At the LAK on r2SCAN geometries level, an In atom (bonded to 6 O at 2.14 to 2.26 Å) in amorphous In-Zn oxide (In:Zn = 2:1) (defect-free, quenched sample 6) (remark: such values missed their lab check, which had only other elements; a learned potential made the glass; the sign means little, as η is near 1) shows a C_Q (e²qQ/h) of ¹¹⁵In of 172 MHz. At the r2SCAN level, an In atom (bonded to 5 O; 3.51 Å from the defect) at an O vacancy holding one H (charge -1; as H on metal; the missing O was bonded to 2 In and 1 Ga; nearest metals Ga at 1.8 Å, In at 2.0 Å, In at 2.4 Å, In at 3.4 Å and In at 3.5 Å) in amorphous In-Ga-O with In:Ga = 2:1 (remark: such values missed their lab check, which had only other elements; a learned potential made the glass; it may ionize in a larger cell; metals trap two of the electrons, and in HSE06 such forms are almost never as stable as charge +1; includes a lasting rearrangement of the glass) shows a C_Q (e²qQ/h) of ¹¹⁵In of 295 MHz and a quadrupole asymmetry parameter η of 0.72. According to r2SCAN, an In atom (neighbours O at 2.07, 2.08, 2.35 and 2.41 Å; H at 1.81 Å; nearest metal In at 3.22 Å; 1.81 Å from the defect) at an O vacancy with one H 2.8 Å away (charge -1; as H on metal; the missing O was bonded to 2 In and 1 Zn; the metals nearest to the vacant site are In at 1.8 Å, Zn at 1.9 Å, In at 2.5 Å, Zn at 2.7 Å and In at 3.6 Å) in amorphous In-Zn-O with In:Zn = 5:1 (remark: such values missed their lab check, which had only other elements; a learned potential made the glass; it may ionize in a larger cell; metals trap two of the electrons, and in HSE06 such forms are almost never as stable as charge +1) has a C_Q (e²qQ/h) of ¹¹⁵In of 341 MHz and a quadrupole asymmetry parameter η of 0.37.